Calculated properties

compound & space group & system & method & remark & result \\
\hline
Hf4Si3Ge & Pm & - & SCAN & doubtful: it includes the strain energy of another functional's geometry & ΔE_mix vs. Pnma HfSi and Pnma HfGe 5.688 meV per atom \\
Bi2TaHf3P2 & P3m1 & - & DFT (LDA) & - & volume 20 A^3/atom \\
In3Na2Br2Cl3 & Cm & - & mBEEF & doubtful: it includes the strain energy of another functional's geometry & formation enthalpy -1.3 eV per atom \\
Pd4Mo & R-3m & -0.75% biaxial strain in the (0001) plane & DFT-r2SCAN & - & lowest zone-centre optic mode frequency (negative when imaginary) 53.13 cm⁻¹ \\